Q: What does DFT (LDA) give for ZrO2:(Gd,F) in the polar Pca2₁ phase, 6.25% cation-site Gd and 3.12% anion-site F (zero stress, single Zr30Gd2O62F2 SQS, single domain, axis 1 ∥ long axis, axis 3 ∥ P (fluorite reference)) (remark: not checked against measurements)?
A: The stiffness matrix element C44 is 82 GPa, the stiffness matrix element C55 is 86 GPa and the stiffness matrix element C66 is 121 GPa.

Task: estimate the PBE0-D3(BJ)//ωB97X-D3(BJ) result for dissociative electron capture by gaseous SnF2Br to give SnFBr + F⁻ (remark: not checked against measurements).
Answer: thermochemical threshold at 0 K -0.43 eV

Q: What does r²SCAN + Boltzmann transport with a constant relaxation time give for Li2MgPb (space group Fm-3m) (cell and coordinates from the r²SCAN meta-GGA) (remark: this method missed its lab check on Hall coefficients for a constant mean free path; the mean Hall coefficient's sign depends on the scattering that is assumed)?
A: The ordinary Hall coefficient R_0 in the weak-field limit at 295 K (negative for electron-like carriers) is -1.76 ×10⁻¹⁰ m³/C.

Q: What does DD-RSH-CAM give for Fe(Ba) in rhombohedral barium titanium oxide (remark: the carriers may be the host's own; a charge may not be stable; a further charge may be stable; this method missed its lab check)?
A: The lowest stable charge state q is -2 e.

Q: What does ωB97X-D3(BJ) give for gaseous Ti(CF3)Cl3⁻ (doublet, anion of: trichloro(trifluoromethyl)titanium)?
A: The Hirshfeld partial charge on titanium is 0.28 e, the Hirshfeld charge of the trifluoromethyl group is -0.39 e, the lowest Hirshfeld (stockholder) charge at any one chlorine centre is -0.31 e, the most positive Hirshfeld charge on a single Cl atom is -0.28 e, the spin population (Hirshfeld) of the titanium atom is 0.90 and the trifluoromethyl ligand spin population (Hirshfeld analysis) is 0.02.

Q: What does r²SCAN ΔSCF on r²SCAN+rVV10 geometries give for a Si atom (in C3H9Si; bonded to 3 C, and to Ta of the surface) of reacted SiMe3(NHSiMe3) (split into C3H10NSi (on Ta) and C3H9Si (on Ta)) on bare cubic TaN(100), distorted (coverage 0.65 per nm²) (remark: its lab check passed, but had no case like this; the thin slab distorts; the surface is metastable, as it has a lower form; the slab is probably too thin, so it may be 0.4 eV off; other products may be lower)?
A: The Si 2p3/2 binding energy (referenced to the Fermi level, calibrated to one measured line) is 99.68 eV.

Q: What does PBEsol ΔSCF on r²SCAN+rVV10 geometries give for a surface O atom (bonded to 2 Al, and to In of the adsorbate; accepting an H bond from O; level with the adsorbate-free surface's top heavy atom) beside the adsorbed product of the step O-H* + InMe3 → O-InMe2* + CH4 on hydroxylated (0001) surface of α-Al2O3 with a bridging OH density of 15.3 nm⁻² (areal coverage of 0.73 per square nanometer) (remark: its lab check passed, but had no case like this; the product may have lower forms)?
A: The O 1s BE (vs. E_vac of the adsorbate-free surface, one-point calibration to experiment) is 533.76 eV and the O 1s core-level shift with respect to the substrate line is -0.58 eV.

Task: estimate the harmonic transition-state theory on r²SCAN+rVV10//rev-vdW-DF2 result for CF3CO(a) → CF2CO(a) + F(a) on the Rh(211) facet (remark: the same calculation in rev-vdW-DF2 missed its lab check on barriers; the slab's lower magnetic state isn't used).
Answer: log10 of the forward rate coefficient in s⁻¹ at 200 °C 3.5, log10 of the forward rate coefficient in s⁻¹ at 300 °C 5.1, log10 of the forward rate coefficient in s⁻¹ at 400 °C 6.2 and base-10 logarithm of the per-site reverse rate constant in s⁻¹ at 300 °C and unit coverages -2.7